| Formula | System | Theory | Remark | Result |
|---|---|---|---|---|
| step in which adsorbed MoO(CH$_{3}$)Cl$_{3}$ and adsorbed H react to give adsorbed MoOCl$_{3}$ and adsorbed CH$_{4}$ on Mo(321) | - | RPBE//rev-vdW-DF2 | only an estimate, as no saddle converged; further bonds break past the saddle | activation barrier with respect to the separately adsorbed reactants 0.95 eV |
| step in which adsorbed CHCHCHCHCCHC and adsorbed O react to give adsorbed CCHCHCHCCHC and adsorbed OH on Ru(10$\bar{1}$1) | - | optB88-vdW//rev-vdW-DF2 | the same calculation in rev-vdW-DF2 missed its lab check | activation barrier with respect to the separately adsorbed reactants 1.32 eV |
| the reaction H2* + Cl* → HCl* + H* on Rh(111) precovered with 6.0 I per nm² | 1.01 nm² cell | RPBE//rev-vdW-DF2 | DFT didn't follow the whole path | activation barrier with respect to the separately adsorbed reactants 0.99 eV; reverse activation energy relative to the separately adsorbed products 1.00 eV |
| ALD surface step IrF$_{6}$* + Si* → IrF$_{5}$* + SiF* on Ir(111) with 7.8 nm⁻² of preadsorbed Si | 1.03 nm² of surface per periodic cell | RPBE//rev-vdW-DF2 | the surface itself rearranges; an adsorbed state may be short-lived; it may split as it lands; only an estimate, as no saddle converged; the top lies below the separated reactants or products | activation barrier with respect to the separately adsorbed reactants -0.85 eV |